rhombohedral Pb₂CdSnTe₄ (R3m, no. 160) (at 1 GPa) was studied in HSE06, where its lattice constant a equals 4.479 Å, its lattice constant c equals 43.53 Å, its density equals 7.614 g/cm³, its mean distance to the nearest neighbour equals 3.129 Å, its shortest distance from Sn to its first shell of neighbours equals 3.138 Å and its longest distance from Sn to its first shell of neighbours equals 3.158 Å.
Within PBEsol, hexagonal MgZrAu (P6̄2m, no. 189) is found to have a density of 8.882 g/cm³, a mean distance to the nearest neighbour of 2.772 Å, a lattice constant a of 7.337 Å, a lattice constant c of 3.759 Å and a mean distance from the Au site to its first shell of neighbours of 2.816 Å.
Within r2SCAN, CsPbI3 (Cmcm) (+1.6% biaxial strain in the (001) plane, other dimensions held) is found to have a mean distance to the nearest neighbour of 3.394 Å, a shortest distance from Cs to its first shell of neighbours of 3.910 Å and a longest distance from Cs to its first shell of neighbours of 4.082 Å.
Mn2Ni2Al7 (C2/m) was studied in PET-OMat-S (machine-learned potential), where its volume equals 13.7 Å³/atom.
monoclinic TaPtS₄ (P2/m, no. 10) (on the lattice of VPtS4) was studied in r2SCAN+rVV10, where its density of states within about 0.2 eV of the Fermi level equals 0.544 states/eV per atom.
Within r2SCAN+rVV10, triclinic C₈H₁₂S₄ (P1̄, no. 2) is found to have a calculated band gap of 1.81 eV.
Within mBEEF, tetragonal CrCo₅ (P4/mmm, no. 123) (remark: doubtful: it includes the strain energy of another functional's geometry) is found to have a formation energy of 0.05 eV/atom.
orthorhombic Mn₃Zn₁₁ (Immm, no. 71) was studied in PBEsol, where its net magnetic moment equals 0.58 μB/atom.
VPd2 (Immm) was studied in HSE06, where its calculated band gap equals 0.00 eV.
WCrNi (Imma) was studied in LDA (VWN), where its density of states within about 0.2 eV of the Fermi level equals 1.129 states/eV per atom.
GdCoAl2 (Cmmm) was studied in PBEsol+DMFT, where its largest lasting moment of a d shell in the paramagnet equals 0.137 μB, its largest instantaneous moment of a d shell equals 1.377 μB and its mass enhancement of the quasiparticles equals 1.207.
hexagonal Ba₂CuAgSb₂ (P6̄m2, no. 187) was studied in r2SCAN, where its formation energy equals -0.87 eV/atom.
Within TM, tetragonal CoNiP (P4/nmm, no. 129) is found to have a density of states within about 0.2 eV of the Fermi level of 0.188 states/eV per atom.
Within MACE-MPA-0 (machine-learned potential), rhombohedral Pd₃NiSn₂Sb₆ (R3̄, no. 148) is found to have a bulk modulus of 78 GPa.
4H-Ag (P6₃/mmc, no. 194) (+2% uniaxial strain along [11-20], other dimensions held) was studied in OFR2, where its calculated band gap equals 0.00 eV. Experimentally, unstrained Ag (Fm-3m) has a band gap of 0 eV (a metal, no gap).
monoclinic HfZrTiSe₆ (Cm, no. 8) (+2% uniaxial strain along [100]) was studied in HSE06+D3, where its longest distance from Zr to its first shell of neighbours equals 2.713 Å and its mean transverse strain equals -0.335 %.